Relaxed structures from a DFT study of H2O adsorbed on bare 4H-SiC(11-20)

They can include metastable forms and reference structures, such as a clean host or a free molecule. Learned potentials proposed many of the starting structures, and made any amorphous part.

A slab (C56H2OSi56), relaxed in r2SCAN+rVV10 with the first 48 atoms held:
115
Lattice="10.6518 0 0 0 10.0683 0 0 0 26" pbc="T T F"
C 5.322 3.176 5
C 10.648 3.176 5
C 0.009 8.21 5
C 5.334 8.21 5
C 3.58 0.685 5.093
C 8.906 0.686 5.093
C 1.751 5.72 5.093
C 7.077 5.72 5.093
Si 0.177 4.915 5.233
Si 5.503 4.915 5.233
Si 5.154 9.95 5.233
Si 10.48 9.95 5.233
Si 3.742 2.418 5.278
Si 9.068 2.418 5.278
Si 1.589 7.452 5.278
Si 6.915 7.453 5.278
Si 2.654 0.008 6.533
Si 7.98 0.009 6.532
C 0.896 0.635 6.545
C 6.222 0.635 6.545
Si 0.884 2.519 6.497
Si 6.21 2.519 6.497
Si 2.677 5.043 6.533
Si 8.003 5.043 6.533
C 4.435 5.669 6.545
C 9.761 5.669 6.545
Si 4.447 7.553 6.497
Si 9.773 7.553 6.497
C 2.646 3.164 6.559
C 7.971 3.164 6.558
C 2.685 8.198 6.559
C 8.011 8.198 6.559
C 3.536 0.614 8.109
C 8.862 0.615 8.109
Si 3.553 2.506 8.117
Si 8.879 2.507 8.117
C 0.009 3.133 8.095
C 5.335 3.133 8.095
Si 0.018 5.021 8.114
Si 5.344 5.021 8.114
C 1.795 5.648 8.109
C 7.121 5.649 8.109
Si 1.778 7.54 8.117
Si 7.104 7.542 8.118
C 5.322 8.167 8.096
C 10.648 8.167 8.095
Si 5.313 10.055 8.114
Si 10.639 10.055 8.114
C 0.885 0.616 9.646
C 6.214 0.619 9.641
Si 0.882 2.511 9.645
Si 6.209 2.514 9.641
C 2.659 3.145 9.642
C 7.985 3.143 9.646
Si 7.997 5.029 9.644
C 9.772 5.649 9.644
C 4.444 5.652 9.647
Si 4.44 7.546 9.638
Si 9.782 7.544 9.647
C 8.001 8.177 9.642
Si 2.659 10.06 9.646
Si 7.993 10.064 9.643
Si 2.663 5.033 9.652
C 2.667 8.174 9.653
C 3.532 0.613 11.185
C 8.867 0.613 11.176
Si 3.544 2.508 11.171
Si 8.884 2.506 11.172
C 0.01 3.131 11.193
C 5.33 3.133 11.191
Si 0.02 5.022 11.18
Si 5.343 5.02 11.173
C 7.119 5.644 11.184
C 1.795 5.65 11.186
Si 1.779 7.542 11.206
Si 7.113 7.534 11.163
C 5.335 8.176 11.19
C 10.649 8.165 11.194
Si 10.645 10.05 11.182
Si 5.305 10.065 11.159
Si 7.995 0.009 12.749
C 6.231 0.629 12.72
C 2.638 3.167 12.719
C 7.97 3.156 12.735
C 9.758 5.663 12.744
Si 4.415 7.553 12.713
C 8.01 8.198 12.711
C 0.892 0.624 12.757
Si 0.878 2.509 12.798
Si 6.21 2.522 12.779
Si 8.012 5.034 12.756
Si 2.644 5.053 12.789
C 4.429 5.678 12.75
Si 9.797 7.547 12.8
C 2.675 8.182 12.759
Si 2.646 10.055 12.765
Si 3.725 2.445 14.002
Si 9.073 2.4 14.014
Si 5.495 4.904 14.044
Si 6.997 7.443 14.014
Si 5.166 10.049 14.045
Si 0.199 4.914 14.051
Si 10.472 9.906 14.068
C 3.583 0.712 14.196
C 8.897 0.667 14.199
C 1.755 5.691 14.227
C 7.064 5.718 14.2
C 5.323 3.171 14.282
C 10.641 3.166 14.283
Si 1.715 7.507 14.28
C 0.014 8.177 14.273
C 5.384 8.258 14.302
H 4.79 7.896 15.148
O 2.578 8.071 15.586
H 2.24 7.756 16.429
